Simulation summary

Crystal & Symmetry & Functional & Remark & Result \\
\hline
211 MAX phase AlNb$_2$C & - & r²SCAN + SOC + Boltzmann transport & the same calculation in r2SCAN missed its lab check & electron-phonon resistivity at 373 K along [100] 16.3 μΩ·cm; electrical resistivity due to phonon scattering at 373 K, current along c 84.5 μΩ·cm; direction-averaged phonon-limited resistivity at 373 K 22.2 μΩ·cm \\
Be$_2$Ta$_3$ & P4/mbm, No. 127 & r²SCAN + Boltzmann transport & this method missed its lab check; the phonons aren't converged; the mean free path is too short for Boltzmann transport to be reliable & electron-phonon resistivity at 373 K along [100] 49.1 μΩ·cm; electrical resistivity due to phonon scattering at 373 K, current along c 27.8 μΩ·cm; direction-averaged phonon-limited resistivity at 373 K 39.1 μΩ·cm \\
hexagonal ReB$_2$ & P6$_3$/mmc, No. 194 & r²SCAN + SOC + Boltzmann transport & the same calculation in r2SCAN missed its lab check & electron-phonon resistivity at 373 K along [100] 17.7 μΩ·cm; electrical resistivity due to phonon scattering at 373 K, current along c 4.16 μΩ·cm; direction-averaged phonon-limited resistivity at 373 K 8.48 μΩ·cm \\
hcp Ca & - & RPBE + Boltzmann transport & - & electron-phonon resistivity at 373 K along [100] 10.3 μΩ·cm; electrical resistivity due to phonon scattering at 373 K, current along c 8.01 μΩ·cm; direction-averaged phonon-limited resistivity at 373 K 9.38 μΩ·cm \\
PdLi & P$\bar{6}$m2, No. 187 & PBEsol + Boltzmann transport & the same calculation in r2SCAN missed its lab check & electron-phonon resistivity at 373 K along [100] 3.42 μΩ·cm; electrical resistivity due to phonon scattering at 373 K, current along c 12.1 μΩ·cm; direction-averaged phonon-limited resistivity at 373 K 4.49 μΩ·cm \\
C49 ZrSi$_2$ & - & r²SCAN + Boltzmann transport & this method missed its lab check & electron-phonon resistivity at 373 K along [100] 19.2 μΩ·cm; electron-phonon resistivity at 373 K along [010] 44.9 μΩ·cm; electrical resistivity due to phonon scattering at 373 K, current along c 16.1 μΩ·cm; direction-averaged phonon-limited resistivity at 373 K 22.0 μΩ·cm \\
MnP-type NiSi & - & r²SCAN + Boltzmann transport & this method missed its lab check & electron-phonon resistivity at 373 K along [100] 11.4 μΩ·cm; electron-phonon resistivity at 373 K along [010] 12.5 μΩ·cm; electrical resistivity due to phonon scattering at 373 K, current along c 12.2 μΩ·cm; direction-averaged phonon-limited resistivity at 373 K 12.0 μΩ·cm \\
Zr$_2$Si & I4/mcm, No. 140 & r²SCAN + SOC + Boltzmann transport & the same calculation in r2SCAN missed its lab check & electron-phonon resistivity at 373 K along [100] 40.3 μΩ·cm; electrical resistivity due to phonon scattering at 373 K, current along c 15.5 μΩ·cm; direction-averaged phonon-limited resistivity at 373 K 26.3 μΩ·cm \\
cuprostibite (Cu$_2$Sb) & - & r²SCAN + SOC + Boltzmann transport & the same calculation in r2SCAN missed its lab check & electron-phonon resistivity at 373 K along [100] 11.6 μΩ·cm; electrical resistivity due to phonon scattering at 373 K, current along c 15.2 μΩ·cm; direction-averaged phonon-limited resistivity at 373 K 12.6 μΩ·cm \\
Cu$_2$YSi$_2$ & I4/mmm, No. 139 & PBEsol + Boltzmann transport & the same calculation in r2SCAN missed its lab check & electron-phonon resistivity at 373 K along [100] 12.3 μΩ·cm; electrical resistivity due to phonon scattering at 373 K, current along c 11.5 μΩ·cm; direction-averaged phonon-limited resistivity at 373 K 12.1 μΩ·cm \\
orthorhombic RuScSi & - & RPBE + Boltzmann transport & the same calculation in r2SCAN missed its lab check; the mean free path is too short for Boltzmann transport to be reliable & electron-phonon resistivity at 373 K along [100] 175 μΩ·cm; electron-phonon resistivity at 373 K along [010] 59.9 μΩ·cm; electrical resistivity due to phonon scattering at 373 K, current along c 98.0 μΩ·cm; direction-averaged phonon-limited resistivity at 373 K 92.0 μΩ·cm \\
eta2-CuAl & C2/m & RPBE + Boltzmann transport & the same calculation in r2SCAN missed its lab check & phonon-limited electrical resistivity along the a axis at 373 K, ρ$_{xx}$ 8.62 μΩ·cm; electron–phonon-limited resistivity ρ$_{yy}$(373 K) along b 5.92 μΩ·cm; phonon-limited resistivity at 373 K, zz component 7.16 μΩ·cm; xz element of the intrinsic (phonon) resistivity tensor at 373 K 0.987 μΩ·cm; direction-averaged phonon-limited resistivity at 373 K 7.00 μΩ·cm \\